DFT results

* Fe3CoB2 [Fmm2], (110) surface, 5.3 Å film: r²SCAN (remark: doubtful) work function Φ 4.16 eV
* rhombohedral AuAgAl intermetallic [R3m, rhombohedral], (11-20) facet, 4.4-Å-thick slab: RPBE (remark: doubtful: it includes the strain energy of another functional's geometry) surface formation energy 0.74 J m-2
* 1T-HfS2, two-dimensional crystal, 1-layer slab: PBE+D3(BJ) ΔHf -1.61 eV per atom
* rhombohedral Hf3Si3N8 [R3, rhombohedral]: PET-OMat-S (machine-learned potential) elastic modulus C44 85.22 GPa, Poisson's ratio (Voigt–Reuss–Hill average) 0.292, longitudinal wave velocity of the polycrystalline aggregate 6.016 km/s, polycrystalline shear wave velocity 3.262 km/s, elastic Debye temperature θD 475.3 K